DFT results

compound & space group & system & theory & remark & electron band mass [m0] & measured \\
\hline
HfZr2TiO8 & #121 & +0.8% strain applied along the [001] axis & PBE & doubtful & 3.00 & - \\
CsCu2I3 & #63 & - & r²SCAN & - & 0.28 & - \\
magnesium zirconium trioxide & #140 & - & PBE & - & 0.33 & - \\
BNT & #123 & - & PBE+U & doubtful & 0.77 & - \\
WMoS2Se2 & - & nanosheet, under an in-plane biaxial strain of +1.5% & PBEsol & - & 0.39 & - \\
indium trifluoride & #221 & -1.2% (001) biaxial strain & TASK & - & 0.47 & - \\
ordered Ga0.25Al0.75N & #215 & - & rVV10 & - & 0.29 & - \\
ZrS2 & P-3m1 & - & PBEsol & - & 0.55 & - \\
ordered Ge0.25Si0.75O2 & #5 & fixed SnSi3O8 cell & PBE & - & 0.66 & - \\
La2GeSiO7 & Cm & on the lattice of In2GeSiO7 & PBEsol & - & 0.61 & - \\
CuPt-ordered In0.5Ga0.5P & #160 & -1.5% (0001) biaxial strain & LDA & - & 0.09 & In0.5Ga0.5P (partially ordered, R3m): electron mass 0.08 m_e (film, from linear shift of interface free-electron to acceptor line in GaAs/In0.5Ga0.5P heterostructure, magneto-photoluminescence) \\
KCa4AsO3 & P-6m2 & - & revTPSS & - & 0.39 & - \\
InScO3 & #161 & - & PBEsol & - & 0.39 & - \\
Ge2Bi2STe4 & #160 & - & vdW-DF-C09 & - & 0.20 & - \\
Mg2CdZn2O5 & #160 & - & PW91 & - & 0.20 & - \\
Sc2GaAlO6 & #187 & -2.25% [1-100] uniaxial strain, lateral dimensions fixed & PBEsol & - & 0.56 & - \\
BaCaTi2O6 & #99 & -1% strain applied along the [110] axis & PBE & doubtful & 0.73 & - \\
alpha-hexaboron monoxide & - & -4.5% strain applied along the [0001] axis & PBEsol & - & 0.34 & - \\
orthorhombic ZnSiN2 & Pna21 & +1.5% uniaxial strain along [100] & r2SCAN+rVV10 & - & 0.34 & - \\
Sn2Ge2SSe3 & #6 & -1.5% (001) biaxial strain & rVV10 & - & 0.26 & - \\
TiRuTe & F-43m & +3% biaxial strain in the (111) plane & PBEsol & - & 0.64 & - \\
ordered AlAs0.25Sb0.75 & #160 & +2% (0001) biaxial strain & PBEsol & - & 0.09 & - \\
α-cristobalite gallium(III) phosphate & - & +0.8% strain applied along the [010] axis & PBEsol & - & 0.54 & - \\
Mg2GeSiN4 & #7 & -1% strain applied along the [100] axis & rSCAN & - & 0.32 & - \\